First-principles data

Crystal	Symmetry	Case	Functional	Remark	Result
argyrodite Li₆PO₅Br	-	neutral oxygen-site vacancy (V_O) (4-fold site), simulation box of 52 atoms	r²SCAN	-	maximum displacement of a host atom from its unrelaxed position 0.141 Å
Ba₃Cu₄P₄	P-3m1	neutral boron interstitial (Bᵢ), 33-atom cell, chemical potentials of the pure elements	SOGGA	doubtful: it includes the strain energy of another functional's geometry	formation enthalpy 0.04 eV
LaCrSe₃	Pnma	(010) slab, 5.9 Å thin film	PBEsol	-	E_surf 0.93 J m⁻²
Hf₂AgPdCu₂	I4/mmm	-	MACE-MPA-0 (machine-learned potential)	-	mean atomic volume 16.6 A^3/atom
Rb₃AuI₂	I4/mmm	(100) slab, 10.2 Å thin film	SOGGA	doubtful: it includes the strain energy of another functional's geometry	E_surf 0.17 J m⁻²
RbO2	-	(100) film, about 10 Å thick, with Cs for the outermost Rb	r²SCAN	-	E_vac − EF 3.72 eV
Pd₈InSn₂	Immm	-	r²SCAN	-	lattice constant a 4.132 Å; b-axis length 7.331 Å; c 12.20 Å
tetragonal YC2	I4/mmm	W substituting for Y, 1 in 16	HSE06	-	substitution energy 4.70 eV
PdAu	C2/m	neutral oxygen interstitial (Oᵢ), simulation box of 36 atoms	mBEEF	-	density of states within about 0.4 eV of the Fermi energy 0.770 states/eV per atom
Mg4SnSb	P4/mmm	neutral C interstitial, 48-atom cell	PBEsol	-	density of states within about 0.4 eV of the Fermi energy 0.347 states/eV per atom
In3GaTeSeS2	Pm	-	LDA	-	mean atomic volume 23.9 A^3/atom
Hf₃InP	Cmcm	-	MACE-MPA-0 (machine-learned potential)	-	heat of formation -0.59 eV atom⁻¹
Co₃Zn	P4/mmm	(110) slab, 3.6 Å thin film	PBEsol+SOC	-	magnetic moment per atom 1.25 μ_B/atom
ScAl₂	P6₃/mmc	(10-10) slab, 4.6 Å thin film	HSE06	doubtful: it includes the strain energy of another functional's geometry	E_surf 1.36 J m⁻²
TiGeO₄	-	(100)-cut slab, film thickness ~9 Å, plane indexed on the ordered lattice	PBEsol	-	electron affinity (EA) 4.51 eV
CaVF₄	I4₁md	chlorine atom occupying a fluorine lattice site (Cl_F) (next to 1 Ca and 2 V), 1 out of 16	r²SCAN	-	calculated largest gap near EF 1.849 eV; calculated HOMO-LUMO energy gap ΔEHL 1.849 eV